Computed values

NiSi (space group Pnma), F trapped at a vacancy of Ni, F next to 2 Si; r²SCAN; energy quantum of the softest of the three localised fluorine vibrations with the host held fixed: 27 meV; intermediate ħω of the three localized F modes in a rigid host lattice: 39 meV; highest vibrational mode energy ħω of F (host atoms fixed): 42 meV
gaseous BHCl2, 10 Pa in 100 Pa of N2; unimolecular rate theory on ωB97M-V//PBE0-D3(BJ) (remark: this method missed its lab check on main-group rates); base-10 logarithm of the total one-step unimolecular dissociation rate in s⁻¹ at 100 °C: -38.4; base-10 logarithm of the total one-step unimolecular dissociation rate in s⁻¹ at 200 °C: -27.8; base-10 logarithm of the total one-step unimolecular dissociation rate in s⁻¹ at 300 °C: -20.9; base-10 logarithm of the total one-step unimolecular dissociation rate in s⁻¹ at 400 °C: -16.1